DFT results

According to DFT-PBEsol, CsCl-type YAu (remark: without LO-TO splitting) has a maximum zone-center phonon frequency (no LO-TO splitting) of 105 cm⁻¹.

At the rigid-ion Morse (force field) level, GeTi2O6 (C222, No. 21) (remark: without LO-TO splitting) shows a maximum zone-center phonon frequency (no LO-TO splitting) of 1006 cm⁻¹.